Calculated properties

compound & system & method & Bader atomic charge q(Cu) in the electronic ground state [e] & Q_Bader of Cu (final state, incl. core-hole charge) [e] \\
\hline
Cu(111) (clean surface) & surface Cu atom (bonded to 9 Cu, and to P of the adsorbate; 0.1 Å above the adsorbate-free surface's top heavy atom) beside intact adsorbed PH3, coverage 1.14 per nm² & r2SCAN on r2SCAN+rVV10 geometries & 0.01 & 0.52 \\